Mg2In2O5 (P63/mmc) / HSE06+BSE / R(589 nm) 12.50 % / real refractive index (589 nm) 2.094
ZrSn5Ga2O2 (#38) / r²SCAN+D3(BJ)-ATM / E_form -0.46 eV per atom
MnCdS2 (#115), on the lattice of MnCoS2 / rev-vdW-DF2 / average DOS within approximately ±0.2 eV of the Fermi level 0.765 states/eV per atom / mean Fermi velocity ⟨vF⟩ 2.429 10⁵ m/s / spin polarization P close to the Fermi level -19.32 % / largest local spin magnetic moment μ_spin 3.543 Bohr magnetons
C2H8FN4O4P (#9), -1.5% uniaxial strain along [001] / PBEsol+D3 / electron effective mass 3.59 m_0
gamma''-NbNi3, +1.5% biaxial strain in the (001) plane / SCAN / average DOS within approximately ±0.2 eV of the Fermi level 0.411 states/eV per atom / mean Fermi velocity ⟨vF⟩ 4.129 10⁵ m/s
Nb3V (#63), -3% uniaxial strain along [001] / PBEsol / average DOS within approximately ±0.2 eV of the Fermi level 1.491 states/eV per atom / ΔE vs. the undeformed cell 8.350 meV atom⁻¹ / longitudinal stress in uniaxial tension (+) or compression (−) -4.738 GPa
Ag8CuBi3 (#156) / r2SCAN (remark: doubtful) / average DOS within approximately ±0.4 eV of the Fermi level 0.345 states/eV per atom
PdSe2 (Pa-3), -1% uniaxial strain along [010] / PBEsol / theoretical density 7.545 g cm⁻³ / average nearest-neighbor distance ⟨dNN⟩ 2.482 Å / shortest Pd nearest-neighbour distance 2.553 Å / d_max from Pd to its first coordination shell 2.584 Å / strain averaged over the two transverse directions 0.453 %; vs measured: unstrained PdSe2 (distorted pyrite-type orthorhombic, Pbca): density 6.77 g/cm³
manganese aluminum boride MAB phase (#65) / PBEsol+DMFT / maximum PM-phase persistent d-shell moment 0.451 Bohr magnetons / largest instantaneous d-shell magnetic moment 1.857 Bohr magnetons / quasiparticle mass enhancement 1.607
Ti2Mo5 (R-3m) / HSE06 (remark: doubtful: it includes the strain energy of another functional's geometry) / E_form -0.10 eV per atom
HgGeSe (#31) / r2SCAN (remark: doubtful: it relaxed to a cell whose proportions differ from the given one's by over 8%) / atomic volume 27.7 Å3/atom
NaMg2AlSeS3 (#8), -2% biaxial strain in the (010) plane / HSE06 (remark: doubtful) / hole effective mass (harmonic mean over directions) 1.639 m_0
CoCr2Se4 (#12) / PBEsol / lattice parameter a 12.33 Å / lattice constant b 3.597 Å / lattice parameter c 6.192 Å / theoretical density 6.606 g cm⁻³ / average nearest-neighbor distance ⟨dNN⟩ 2.438 Å / angle β between the conventional lattice vectors a and c 118.8 deg
PtHgF6 (#148), -0.8% uniaxial strain along [0001] / PBEsol / atomic volume 14.2 Å3/atom
Ba4SbTe2Cl (I4/mmm) / PBEsol / lowest zone-center optical phonon frequency (negative if imaginary) 33.02 cm^-1
Ca5Au4Pb (#123) / MS-B86bl (remark: doubtful: it includes the strain energy of another functional's geometry) / E_form -0.72 eV per atom
Sc2MnTeO8 (#65), spins alternating (010) planes / r2SCAN / largest local spin magnetic moment μ_spin 2.871 Bohr magnetons / median optical excitation energy 6.454 eV / E − EFM (FM-initialized reference) -2.23 meV per Mn atom
ZnAl2SnN4 (#6) / GW (G0W0 from PBE) / computed energy band gap 1.92 eV
FeCoPI, sheet, +2% biaxial strain in its plane / PBEsol (remark: doubtful) / electron work function 3.13 eV
Cu2ZnGeS2Te2 (#5) / MGGAC / computed energy band gap 0.81 eV
ScTaCo4Ga2 (#187) / PBEsol+DMFT / maximum PM-phase persistent d-shell moment 0.371 Bohr magnetons / largest instantaneous d-shell magnetic moment 1.460 Bohr magnetons / quasiparticle mass enhancement 1.534
HfZrMo4O16 (#5), +0.5% biaxial strain in the (001) plane / r2SCAN / computed energy band gap 3.29 eV
AgNi3In (#2) / r2SCAN (remark: doubtful) / average DOS within approximately ±0.2 eV of the Fermi level 0.748 states/eV per atom
AsSe (P21/c), at 4 GPa / ωB97X / computed energy band gap 5.63 eV; vs measured: AsSe (amorphous) at ambient pressure: optical gap 1.55 eV (298 K, glass; edge at 15% transmission, 0.178 cm thick (absorption about 8 cm-1), optical transmission)
Hf6ZnBi2 (P-62m) / WC / atomic volume 21.5 Å3/atom
YNiAl4Si2 (#166) / PET-OMat-S (machine-learned potential) (remark: without LO-TO splitting) / highest-frequency Γ mode without LO–TO splitting 342 cm^-1
Cu2In3Bi (#42) / HSE06 / computed energy band gap 0.00 eV
VW3Se5Te3 (#156) / TM (remark: doubtful: it includes the strain energy of another functional's geometry) / E_form -0.26 eV per atom
VSn2PtSe8 (#156), +1.6% uniaxial strain along [0001] / MS-PBEl / computed energy band gap 0.00 eV
GaAl4As4Sb (#44), -0.75% biaxial strain in the (001) plane / HSE06 / atomic volume 23.8 Å3/atom
Sr3Bi2Se4Te2 (R-3m) / optB88-vdW / computed smallest valence-to-conduction band gap at the same k-point 0.731 eV
Al6N5As (#146) / HSE06 / E_form -1.16 eV per atom